Calculated properties

Crystal & Symmetry & System & Method & Result \\
\hline
CaLa2S2Si2 & R-3m & - & r²SCAN & r2SCAN resistivity of a square wire of width 8 nm at 300 K, including any spin-orbit correction 34.2 micro-ohm cm; electron transport relaxation time τ_tr at 300 K (Drude model, r2SCAN, incl. any SOC correction) 11.1 fs; phonon-limited resistivity at 77 K from the Ziman formula (r2SCAN, including any spin-orbit correction) 3.54 micro-ohm cm; r2SCAN plasma energy including any spin-orbit correction 3.80 eV; d ln ρ_e-ph/dT at T = 300 K (r2SCAN, SOC-corrected where applicable) 0.401 % per K; resistivity anisotropy ρ_max/ρ_min 55.97 \\
BeLiNi2 & Fm-3m & spin-orbit: if heavy & r²SCAN & r2SCAN resistivity of a square wire of width 8 nm at 300 K, including any spin-orbit correction 18.9 micro-ohm cm \\
Ti4GaC3 & P63/mmc & spin-orbit: if heavy & r²SCAN & r2SCAN resistivity of a square wire of width 8 nm at 300 K, including any spin-orbit correction 30.2 micro-ohm cm \\
BNb2S MAX phase & - & spin-orbit: if heavy & r²SCAN & r2SCAN resistivity of a square wire of width 8 nm at 300 K, including any spin-orbit correction 30.6 micro-ohm cm \\
AlCTi2 & R-3m & - & r²SCAN & r2SCAN resistivity of a square wire of width 8 nm at 300 K, including any spin-orbit correction 19.4 micro-ohm cm; electron transport relaxation time τ_tr at 300 K (Drude model, r2SCAN, incl. any SOC correction) 24.3 fs; resistivity due to phonon scattering at 77 K, calculated with Ziman's formula 1.05 micro-ohm cm; r2SCAN plasma energy including any spin-orbit correction 3.74 eV; d ln ρ_e-ph/dT at T = 300 K (r2SCAN, SOC-corrected where applicable) 0.441 % per K; resistivity anisotropy ρ_max/ρ_min (r2SCAN, with any spin-orbit correction) 4.81 \\
Ga2GeNi3 & P-6m2 & spin-orbit: if heavy & r²SCAN & r2SCAN resistivity of a square wire of width 8 nm at 300 K, including any spin-orbit correction 7.7 micro-ohm cm \\
Sc7B10S2 & P-6m2 & spin-orbit: if heavy & r²SCAN & r2SCAN resistivity of a square wire of width 8 nm at 300 K, including any spin-orbit correction 21.2 micro-ohm cm \\
NY2 & R-3m & - & r²SCAN & r2SCAN resistivity of a square wire of width 8 nm at 300 K, including any spin-orbit correction 47.5 micro-ohm cm; electron transport relaxation time τ_tr at 300 K (Drude model, r2SCAN, incl. any SOC correction) 9.1 fs; phonon-limited resistivity at 77 K from the Ziman formula (r2SCAN, including any spin-orbit correction) 5.28 micro-ohm cm; r2SCAN plasma energy including any spin-orbit correction 3.43 eV; d ln ρ_e-ph/dT at T = 300 K (r2SCAN, SOC-corrected where applicable) 0.393 % per K; resistivity anisotropy ρ_max/ρ_min 3.52 \\
Mg7N2Sc & P-3m1 & spin-orbit: if heavy & r²SCAN & r2SCAN resistivity of a square wire of width 8 nm at 300 K, including any spin-orbit correction 18.4 micro-ohm cm; density × phonon-limited electrical resistivity at 300 K 29.3 μΩ cm g/cm³ \\
β′-CuZn & - & spin-orbit: if heavy & r²SCAN & r2SCAN resistivity of a square wire of width 8 nm at 300 K, including any spin-orbit correction 11.3 micro-ohm cm \\
Ge4NbTi & F222 & spin-orbit: if heavy & r²SCAN & r2SCAN resistivity of a square wire of width 8 nm at 300 K, including any spin-orbit correction 36.8 micro-ohm cm \\
Sc3Se2Si & P-3m1 & spin-orbit: if heavy & r²SCAN & r2SCAN resistivity of a square wire of width 8 nm at 300 K, including any spin-orbit correction 54.3 micro-ohm cm \\
AlBCr & Cmcm & spin-orbit: if heavy & r²SCAN & r2SCAN resistivity of a square wire of width 8 nm at 300 K, including any spin-orbit correction 33.4 micro-ohm cm \\
thiospinel nickel cobalt sulphide & - & spin-orbit: if heavy & r²SCAN & r2SCAN resistivity of a square wire of width 8 nm at 300 K, including any spin-orbit correction 60.3 micro-ohm cm \\
BNZr4 & Imma & - & r²SCAN & r2SCAN resistivity of a square wire of width 8 nm at 300 K, including any spin-orbit correction 56.2 micro-ohm cm; electron transport relaxation time τ_tr at 300 K (Drude model, r2SCAN, incl. any SOC correction) 21.7 fs; phonon-limited resistivity at 77 K from the Ziman formula (r2SCAN, including any spin-orbit correction) 3.85 micro-ohm cm; r2SCAN plasma energy including any spin-orbit correction 2.64 eV; d ln ρ_e-ph/dT at T = 300 K (r2SCAN, SOC-corrected where applicable) 0.404 % per K; resistivity anisotropy ρ_max/ρ_min (r2SCAN, with any spin-orbit correction) 1.32 \\
In4NbS2 & P-3m1 & spin-orbit: if heavy & r²SCAN & r2SCAN resistivity of a square wire of width 8 nm at 300 K, including any spin-orbit correction 37.6 micro-ohm cm \\
N2SSc3 & P63/mmc & spin-orbit: if heavy & r²SCAN & r2SCAN resistivity of a square wire of width 8 nm at 300 K, including any spin-orbit correction 22.7 micro-ohm cm \\
zirconium silicon selenide & P4/nmm & spin-orbit: if heavy & r²SCAN & r2SCAN resistivity of a square wire of width 8 nm at 300 K, including any spin-orbit correction 88.6 micro-ohm cm \\
C2ScV & Pnma & - & r²SCAN & r2SCAN resistivity of a square wire of width 8 nm at 300 K, including any spin-orbit correction 50.4 micro-ohm cm; electron transport relaxation time τ_tr at 300 K (Drude model, r2SCAN, incl. any SOC correction) 13.3 fs; phonon-limited resistivity at 77 K from the Ziman formula (r2SCAN, including any spin-orbit correction) 1.71 micro-ohm cm; r2SCAN plasma energy including any spin-orbit correction 3.06 eV; relative temperature coefficient of the electron-phonon resistivity, d(ln ρ)/dT, at 300 K 0.506 % per K; resistivity anisotropy ρ_max/ρ_min (r2SCAN, with any spin-orbit correction) 1.41 \\
NiY2Zn & Fm-3m & spin-orbit: if heavy & r²SCAN & r2SCAN resistivity of a square wire of width 8 nm at 300 K, including any spin-orbit correction 42.8 micro-ohm cm \\
B4NSc2Ti & R-3m & - & r²SCAN & r2SCAN resistivity of a square wire of width 8 nm at 300 K, including any spin-orbit correction 23.8 micro-ohm cm; electron transport relaxation time τ_tr at 300 K (Drude model, r2SCAN, incl. any SOC correction) 28.6 fs; phonon-limited resistivity at 77 K from the Ziman formula (r2SCAN, including any spin-orbit correction) 0.35 micro-ohm cm; r2SCAN plasma energy including any spin-orbit correction 3.41 eV; relative temperature coefficient of the electron-phonon resistivity, d(ln ρ)/dT, at 300 K 0.554 % per K; resistivity anisotropy ρ_max/ρ_min (r2SCAN, with any spin-orbit correction) 4.77 \\
Sc2BSe & P63/mmc & spin-orbit: if heavy & r²SCAN & r2SCAN resistivity of a square wire of width 8 nm at 300 K, including any spin-orbit correction 52.0 micro-ohm cm \\
Be16Li3MgPd4 & P-43m & spin-orbit: if heavy & r²SCAN & r2SCAN resistivity of a square wire of width 8 nm at 300 K, including any spin-orbit correction 30.0 micro-ohm cm \\
In4GeAs3 & I-42m & spin-orbit: if heavy & r²SCAN & r2SCAN resistivity of a square wire of width 8 nm at 300 K, including any spin-orbit correction 83.4 micro-ohm cm \\